DFT results

| Crystal | System | Theory | Length of the Re–Cl bond that is cleaved in the reaction [Å] | Re–Cl Mayer BO (bond cleaved in the reaction) | Length of the H–O bond that is cleaved in the reaction [Å] | H–O Mayer BO (bond cleaved in the reaction) | Re–O separation for the bond created by the reaction [Å] | Mayer bond order of the new Re–O bond made by the reaction |
|---|---|---|---|---|---|---|---|---|
| gas-phase adduct of ReCl₅ with CH₃OH preceding protonolysis to Re(CH₃O)Cl₄ and HCl | spin multiplicity 3 | ωB97X-V | 2.33 | 0.97 | 0.97 | 0.92 | 2.20 | 0.38 |